Computed values

Task: estimate the HISS result for TlPrTe2 (R-3m, #166).
Answer: theoretical band-gap energy 0.00 eV

Task: estimate the HSE06 result for ZrHfAsP (P-6m2, #187).
Answer: theoretical band-gap energy 0.00 eV

Q: What does optB88-vdW give for Hg2Zn3Se2Te3 (Imm2, #44) (remark: doubtful: the gap is so narrow that the bands may be crossed or inverted)?
A: The theoretical band-gap energy is 0.05 eV.

Task: estimate the r²SCAN result for the (100) surface of PdCoP (P4/nmm, #129) (thickness t = 7.1 Å).
Answer: theoretical band-gap energy 0.00 eV

Q: What does r²SCAN+D3(BJ) give for GaScO3 (P63/mmc, #194)?
A: The theoretical band-gap energy is 3.54 eV.

Q: What does r²SCAN give for the (010) surface of HfY5P6 (C2/m, #12) (thickness t = 11.7 Å)?
A: The theoretical band-gap energy is 0.00 eV.

Q: What does HISS give for the (001) surface of Ti8In (I4/mmm) (3.9 Å film)?
A: The theoretical band-gap energy is 0.00 eV.

Q: What does r²SCAN give for In2Pd (I4/mcm, #140)?
A: The theoretical band-gap energy is 0.00 eV.

Task: estimate the PBE0 result for Hg4MgSe3STe (C2221, #20).
Answer: theoretical band-gap energy 0.76 eV

Q: What does HSE06 give for Sc4SbTe3S (Cm, #8)?
A: The theoretical band-gap energy is 0.00 eV.

Task: estimate the r²SCAN result for the (10-10) surface of Cu2Si (P-62m, #189) (thickness t = 9.9 Å).
Answer: theoretical band-gap energy 0.00 eV

Q: What does PBEsol give for the (101) surface of Cu6Pt (I4/mmm, #139) (thickness t = 8.0 Å)?
A: The theoretical band-gap energy is 0.00 eV.

Task: estimate the HSE06 result for the (110) surface of GaCoRuMn (F-43m, #216) (thickness t = 4.1 Å).
Answer: theoretical band-gap energy 0.00 eV

Q: What does HSE06 give for the (001) surface of TlO4Br (Pnma) (11.4 Å film)?
A: The theoretical band-gap energy is 4.76 eV.

Q: What does HSE06 give for CaNiGa4 (Pmma)?
A: The theoretical band-gap energy is 0.00 eV.

Q: What does LDA give for the (001) surface of TaMgGe (P4/nmm, #129) (thickness t = 14.0 Å)?
A: The theoretical band-gap energy is 0.00 eV.

Task: estimate the r²SCAN result for the (010) surface of MgLiCl2Br (P21/m, #11) (thickness t = 7.5 Å).
Answer: theoretical band-gap energy 5.75 eV

Q: What does HISS give for Ni8InSn2 (Immm)?
A: The theoretical band-gap energy is 0.00 eV.

Q: What does r²SCAN+SOC give for the (100) surface of ZnPdSrGe2 (I-4m2, #119) (thickness t = 8.5 Å)?
A: The theoretical band-gap energy is 0.00 eV.

Task: estimate the HSEsol result for Pd6ZrSb (P4/mmm, #123).
Answer: theoretical band-gap energy 0.00 eV

Task: estimate the HSE06 result for Np2SO (P4/mmm, #123).
Answer: theoretical band-gap energy 0.00 eV

Q: What does PBEsol give for the (110) surface of W4Mo3 (C2/m) (8.6 Å film)?
A: The theoretical band-gap energy is 0.00 eV.

Task: estimate the HSE06 result for the (010) surface of BiLuSr2O6 (P21/c, #14) (thickness t = 5.9 Å).
Answer: theoretical band-gap energy 2.60 eV

Q: What does PBEsol give for the (100) surface of Ni2Co (C2/c, #15) (thickness t = 8.0 Å)?
A: The theoretical band-gap energy is 0.00 eV.